Simulation summary

a substitutional carbon defect (C_Si) near the SiO$_{2}$-on-SiC interface (4H polytype, (1$\bar{1}$00) plane) (0.3 Å into the amorphous SiO2 from interface 1, at a site bonded to 1 C + 3 O) was studied in HISS (remark: one site in one model; the same calculation in HSE06 missed its lab check), where its effective correlation energy U for defect charge q = +1 equals 0.17 eV.